crystal  space group  theory  result
FeAgGa  P4/nmm  DFT-r2SCAN  field gradient Vzz (Fe) 2.32 ×10²¹ V/m²; field gradient's asymmetry (Fe) 0.00; field gradient Vzz (Ag) -1.11 ×10²¹ V/m²; field gradient's asymmetry (Ag) 0.00; field gradient Vzz (Ga) -0.95 ×10²¹ V/m²; field gradient's asymmetry (Ga) 0.00
RaTe2O6  Cmcm  DFT-r2SCAN  field gradient Vzz (Ra) -20.6 ×10²¹ V/m²; field gradient's asymmetry (Ra) 0.03